hexagonal CdS(11-20) surface (6.3 Å thick film) was studied in DFT-PBE, where its surface energy γ equals 0.34 J m⁻².
Within DFT-PBE, KTiS2(11-20) surface (R-3m) (3.7 Å thick film) is found to have a surface energy γ of 0.16 J m⁻².
AlN(001) surface (Fm-3m) (4.0 Å thick film) was studied in DFT-PBEsol, where its surface energy γ equals 1.54 J m⁻².
Within DFT (LDA), orthorhombic TiNiSi(100) surface (Pnma) (12.3 Å thick film) (remark: doubtful: it includes the strain energy of another functional's geometry) is found to have a surface energy γ of 3.19 J m⁻².
Within DFT (LDA), ordered Cd0.2Zn0.8Se(100) surface (I-4m2) (6.2 Å thick film) (remark: doubtful: it includes the strain energy of another functional's geometry) is found to have a surface energy γ of 0.60 J m⁻².
ScGa(110) surface (Pm-3m) (9.5 Å thick film) was studied in DFT-PBE, where its surface energy γ equals 1.14 J m⁻².
Within DFT (LDA), B27 TiSi(001) surface (10.0 Å thick film) (remark: doubtful: it includes the strain energy of another functional's geometry) is found to have a surface energy γ of 2.83 J m⁻².
Within MS2, hexagonal GaP(11-20) surface (5.8 Å thick film) (remark: doubtful: it includes the strain energy of another functional's geometry) is found to have a surface energy γ of 0.83 J m⁻². In experiments on GaP (F-43m), the surface energy is 0.94 J/m² ((110) face, fracture energy, fracture experiments).
The (110) surface of MnNiAl2 (P4/mmm) (9.9 Å film) was studied in SevenNet-l3i5 (machine-learned potential), where its surface energy γ equals 1.65 J m⁻².
Within SevenNet-0 (machine-learned potential), rutile MgF2(100) surface (4.7 Å thick film) is found to have a surface energy γ of 0.68 J m⁻².
WGeSi(110) surface (I4mm) (7.0 Å thick film) was studied in PET-MAD-S 1.6 (machine-learned potential), where its surface energy γ equals 1.81 J m⁻².
Si2CGe(11-20) surface (P3m1) (3.4 Å thick film) was studied in DFT-PBE (remark: doubtful: it includes the strain energy of another functional's geometry), where its surface energy γ equals 0.42 J m⁻².
Ta2Nb2CN3(11-20) surface (P3m1) (7.5 Å thick film) was studied in DFT-PBE, where its surface energy γ equals 2.83 J m⁻².
Within PET-OMAD-S+D3(BJ) (machine-learned potential), the (10-10) surface of cinnabar (HgS) (P3221) (8.3 Å film) is found to have a surface energy γ of 0.97 J m⁻².
Within DFT-PBEsol, BiSb(001) surface (P2/m) (12.8 Å thick film) is found to have a surface energy γ of 0.30 J m⁻².
Within DFT-PBE, antifluorite Mg2Pb(110) surface (14.7 Å thick film) is found to have a surface energy γ of 0.48 J m⁻².